DFT (r2SCAN) gives Fe hopping between interstitial positions in α-quartz GeO2 [P3121, trigonal] (path: the lowest for long-range travel along one line, charge +2) (remark: a rival form or path lies close; the supercell may bias an open shell's anisotropy; not checked against measurements) a diffusion barrier at -1.5% volume change under isotropic (hydrostatic) strain of 0.134 eV, a diffusion barrier at +1.5% volume change under isotropic (hydrostatic) strain of 0.090 eV, a migration energy at -2% biaxial strain in the (001) plane of 0.181 eV, a migration energy at +2% biaxial strain in the (001) plane of 0.021 eV, a migration energy at -1% strain under uniaxial stress along [100], most favorable orientation of 0.120 eV and a migration energy at +1% strain under uniaxial stress along [100], most favorable orientation of 0.100 eV.